Calculated properties

Calculations on Ga4SnBi2Se in I-42m with SevenNet-l3i5+D3(BJ) (machine-learned potential) yield a softest optical mode frequency at q = 0 (negative if unstable) of 21.82 cm^-1.
Calculations on KCa2TaO5 in Immm with PBEsol yield a softest optical mode frequency at q = 0 (negative if unstable) of 90.98 cm^-1, an average electronic part of the relative permittivity of 4.017 and an orientationally averaged refractive index in the long-wavelength limit of 2.004.
Calculations on orthorhombic LiO2Cl in Cmcm (at 3 GPa) with rev-vdW-DF2 (remark: doubtful: the differences between the cells may be largely numerical noise or rounding) yield a softest optical mode frequency at q = 0 (negative if unstable) of 37.22 cm^-1.
Calculations on MgNb2Ni3 in P4/mmm (-1.6% biaxial strain in the (001) plane) with HSEsol yield a softest optical mode frequency at q = 0 (negative if unstable) of 99.64 cm^-1.